According to r2SCAN, Ag8Cd15Al8IrO32 (I-4) has a volume of 14.1 Å³/atom.